Calculated properties

With hybrid DFT (HSE06), we obtain for TiAu₅ [Cmmm, No. 65] a density of states within about 0.2 eV of the Fermi energy of 0.329 states/eV per atom, a spin polarisation of the electronic states near the Fermi level of 4.77 % and a largest local magnetic moment (spin contribution) of 0.961 μ_B.
With hybrid DFT (HSE06), we obtain for CsCl-type TiRu (strained +2.25% in shear between [001] and [110]) a density of states within about 0.2 eV of the Fermi energy of 0.162 states/eV per atom, a mean Fermi velocity ⟨v_F⟩ of 8.222 10⁵ m/s, an E_strained − E_unstrained of 2.495 meV/atom and a shearing stress (τ) of 2.529 GPa.
With DFT-PBEsol, we obtain for Cu2ZnSnS4 [P-42m] (-3.6% biaxial strain in the (001) plane) a density of states within about 0.2 eV of the Fermi energy of 0.063 states/eV per atom, an E_strained − E_unstrained of 14.66 meV/atom and a mean biaxial stress (tension positive) of -3.447 GPa.
Calculations on BaSrCaFeSe₆ [F-43m, No. 216] with vdW-DF-cx yield a density of states within about 0.2 eV of the Fermi energy of 0.853 states/eV per atom, a spin polarisation of the electronic states near the Fermi level of -43.66 % and a largest local magnetic moment (spin contribution) of 2.058 μ_B.
With hybrid DFT (HSE06), we obtain for NiAuTe [F-43m, No. 216] a density of states within about 0.2 eV of the Fermi energy of 0.373 states/eV per atom and a mean Fermi velocity ⟨v_F⟩ of 8.483 10⁵ m/s.
Calculations on Ge₂S₃Te [P3m1, No. 156] with r2SCAN+rVV10 yield a density of states within about 0.2 eV of the Fermi energy of 0.352 states/eV per atom.
Calculations on SrMn₂P₂ [P-3m1, No. 164] with DFT (LDA) yield a density of states within about 0.2 eV of the Fermi energy of 0.844 states/eV per atom, a spin polarisation of the electronic states near the Fermi level of -16.07 % and a largest local magnetic moment (spin contribution) of 1.288 μ_B.
With hybrid DFT (HSE06), we obtain for Zr₃AgZn₂ [P4/mmm, No. 123] a density of states within about 0.2 eV of the Fermi energy of 0.489 states/eV per atom, a G_VRH of 39.97 GPa, a polycrystalline Young's modulus (Hill) of 107.0 GPa, an elastic tensor component C11 of 136.1 GPa, an elastic tensor component C12 of 95.38 GPa and an elastic tensor component C13 of 98.13 GPa.
Calculations on LaCoAl₅ [P4/mmm, No. 123] with AM05 yield a density of states within about 0.2 eV of the Fermi energy of 0.278 states/eV per atom.
With MS0, we obtain for Pt5Pd [Cmmm] (+4.5% shear strain between [001] and [100]) a density of states within about 0.2 eV of the Fermi energy of 1.575 states/eV per atom, an E_strained − E_unstrained of 6.764 meV/atom and a shearing stress (τ) of 3.511 GPa.
With DFT-PBEsol, we obtain for Cd₄SnS₃Se₂ [Imm2, No. 44] a density of states within about 0.2 eV of the Fermi energy of 0.136 states/eV per atom, a G_VRH of 32.74 GPa, a polycrystalline Young's modulus (Hill) of 85.45 GPa, a Poisson's ratio ν_H in the Hill approximation of 0.305, a polycrystalline P-wave velocity of 4.275 km/s and a transverse wave speed c_T in a polycrystalline solid of 2.264 km/s.
Calculations on VPtS₃Te [P3m1, No. 156] (lattice fixed to that of SnPtS₃Te) with r2SCAN+rVV10 yield a density of states within about 0.2 eV of the Fermi energy of 0.392 states/eV per atom, a spin polarisation of the electronic states near the Fermi level of 80.17 % and a largest local magnetic moment (spin contribution) of 1.572 μ_B.
Calculations on Nb4CN [Cmmm] with MS1 yield a density of states within about 0.2 eV of the Fermi energy of 0.627 states/eV per atom.
Calculations on V₅W₃ [Cmmm, No. 65] with hybrid DFT (HSE06) yield a density of states within about 0.2 eV of the Fermi energy of 0.961 states/eV per atom.
With TASK, we obtain for CoNi₃Cu₂ [P3m1, No. 156] a density of states within about 0.2 eV of the Fermi energy of 0.861 states/eV per atom, a spin polarisation of the electronic states near the Fermi level of -68.94 % and a largest local magnetic moment (spin contribution) of 1.966 μ_B.
With r2SCAN+D3(BJ)-ATM, we obtain for C49 TiSi2 [Cmcm] (+4.5% uniaxial strain along [001]) a density of states within about 0.2 eV of the Fermi energy of 0.258 states/eV per atom, an E_strained − E_unstrained of 24.09 meV/atom and a uniaxial stress (tension positive) of 12.07 GPa.
Calculations on LaLuPS [R3m, No. 160] with hybrid DFT (HSE06) yield a density of states within about 0.2 eV of the Fermi energy of 0.292 states/eV per atom and a mean Fermi velocity ⟨v_F⟩ of 7.627 10⁵ m/s.
Calculations on Zr₄NiCu [Cmmm, No. 65] with AM05 yield a density of states within about 0.2 eV of the Fermi energy of 0.792 states/eV per atom.
Calculations on In₅NAs₃Sb [R3m, No. 160] with hybrid DFT (HSE06) yield a density of states within about 0.2 eV of the Fermi energy of 0.072 states/eV per atom.
With LDA (VWN), we obtain for Ta8Cu [I4/mmm] a density of states within about 0.2 eV of the Fermi energy of 0.947 states/eV per atom.
With DFT (r2SCAN), we obtain for D019 MoRh3 [P63/mmc] a density of states within about 0.2 eV of the Fermi energy of 0.799 states/eV per atom.
With HSE03+SOC, we obtain for Ta₄CoSi [I422, No. 97] (+0.8% strain applied along the [110] axis) a density of states within about 0.2 eV of the Fermi energy of 0.734 states/eV per atom, an E_strained − E_unstrained of 0.998 meV/atom and a uniaxial stress (tension positive) of 2.538 GPa.
With hybrid DFT (HSE06), we obtain for Tl₄GeBi₂S [I-42m, No. 121] a density of states within about 0.2 eV of the Fermi energy of 0.104 states/eV per atom.
With DFT-PBEsol, we obtain for YCu₂Si₂ [I4/mmm, No. 139] a density of states within about 0.2 eV of the Fermi energy of 0.235 states/eV per atom.
Calculations on RuPdNi₂ [P4/mmm, No. 123] (lattice fixed to that of MnPdNi₂) with WC yield a density of states within about 0.2 eV of the Fermi energy of 1.730 states/eV per atom, a mean Fermi velocity ⟨v_F⟩ of 2.619 10⁵ m/s and a largest local magnetic moment (spin contribution) of 0.000 μ_B.
Calculations on TiFe2Cr [P4/mmm] with rSCAN (remark: doubtful) yield a density of states within about 0.2 eV of the Fermi energy of 0.755 states/eV per atom, a mean Fermi velocity ⟨v_F⟩ of 2.827 10⁵ m/s, a spin polarisation of the electronic states near the Fermi level of 30.87 % and a largest local magnetic moment (spin contribution) of 2.456 μ_B.
Calculations on Hf2Sn [Cmmm] (+2% biaxial strain in the (100) plane) with HSEsol yield a density of states within about 0.2 eV of the Fermi energy of 0.513 states/eV per atom, an E_strained − E_unstrained of 7.104 meV/atom and a mean biaxial stress (tension positive) of 2.732 GPa.
Calculations on AuAl4Si [P4/mmm] with DFT-PBEsol yield a density of states within about 0.2 eV of the Fermi energy of 0.278 states/eV per atom, a G_VRH of 44.61 GPa, a polycrystalline Young's modulus (Hill) of 116.2 GPa, an elastic tensor component C11 of 168.7 GPa, an elastic tensor component C12 of 51.40 GPa and an elastic tensor component C13 of 73.26 GPa.
Calculations on CdSn3 [I4/mmm] (on the lattice of InSn3) with hybrid DFT (HSE06) (remark: doubtful) yield a density of states within about 0.2 eV of the Fermi energy of 0.559 states/eV per atom and a mean Fermi velocity ⟨v_F⟩ of 9.822 10⁵ m/s.
With DFT-PBEsol, we obtain for Sc₃Zr [P4/mmm, No. 123] a density of states within about 0.2 eV of the Fermi energy of 1.509 states/eV per atom, a mean Fermi velocity ⟨v_F⟩ of 2.288 10⁵ m/s, a G_VRH of 30.85 GPa, a polycrystalline Young's modulus (Hill) of 79.63 GPa, an elastic tensor component C11 of 116.0 GPa and an elastic tensor component C12 of 22.54 GPa.
Calculations on PbCr2O6 [P-31m] with SOGGA yield a density of states within about 0.2 eV of the Fermi energy of 0.479 states/eV per atom, a spin polarisation of the electronic states near the Fermi level of 92.64 % and a largest local magnetic moment (spin contribution) of 1.239 μ_B.
With hybrid DFT (HSE06), we obtain for Sr₂ZrAlO₆ [Fm-3m, No. 225] a density of states within about 0.2 eV of the Fermi energy of 0.379 states/eV per atom.